rock-salt lead monosulfide (110) (thickness t = 14.6 Å) was studied in HSE06, where its calculated smallest valence-to-conduction band gap at the same k-point equals 0.436 eV. In the lab, bulk PbS (rocksalt, Fm-3m) shows a smallest direct gap of 0.41 eV (300 K).
Sb6Se2Te7 in C2/m, #12 was studied in HSE06, where its calculated smallest valence-to-conduction band gap at the same k-point equals 0.441 eV.